Calculated properties

formula & system & functional & remark & minimum intra-cluster Mg-Mg bond length [Å] & nearest-neighbor distance to a surface O atom [Å] & cluster net charge from Bader analysis [e] & net spin magnetisation of the cluster by Hirshfeld partitioning [μ_B] & cluster/support interaction energy with the isolated cluster kept at its adsorbed geometry (positive for attraction) [eV] \\
\hline
a 4-atom Mg cluster on TiN(111), with a full layer of O in the places of the next N & lowest heaped or upright form & r2SCAN+rVV10 & an idealized termination & 2.90 & 2.01 & 3.73 & 0.0 & 7.61 \\